First-principles data

HSE06 ΔSCF on r2SCAN+rVV10 geometries gives an F atom (in FXe; bonded to Xe) of reacted XeF2 (split into FXe (on O) and F (on In)) on clean In2O3(111) (bixbyite, space group Ia-3) (areal coverage of 0.56 per square nanometer) (remark: its lab check passed, but had no case like this; other products may be lower; less sure, as electrons probably drifted into a level that the hole pulls down; a charge-transfer final state, so the main line may lie higher) a core-level F 1s binding energy (from the vacuum level of the adsorbate-free surface, calibrated to one measured line) of 688.69 eV.